With r2SCAN, we obtain for ordered ScGa0.5Al1.5 (#69) a density of states at the Fermi energy of 0.35 per eV per atom.

With r2SCAN, we obtain for Sc6CuAs2 (#189) a density of states at the Fermi energy of 0.53 per eV per atom.